Computed values

Zn4FeMn (space group P4/mmm), [100] axis strained by +1.6%, remaining dimensions unchanged | DFT (r2SCAN) (remark: without LO-TO splitting) | highest-frequency Γ mode without LO–TO splitting 232 cm-1